Simulation summary

| Crystal | Symmetry | Case | Method | Result |
|---|---|---|---|---|
| OsGa3 (001) surface | P42/mnm | film thickness 13.5 Å | DFT (PBEsol) | γ_surf 2.13 J/m^2 |
| TiNiGe2 | Pmn21 | (010) surface, 11.5 Å film | DFT (PBE) | electronic DOS in a window of about ±0.2 eV centered on the Fermi energy 0.533 states/eV per atom |
| In4P2AsSb (010) surface | Cm | film thickness 4.3 Å | DFT (PBEsol) | γ_surf 0.44 J/m^2 |
| ZnSiN2 (11-20) surface | P3m1 | film thickness 6.1 Å | HSE06@PBE | EA 3.64 eV |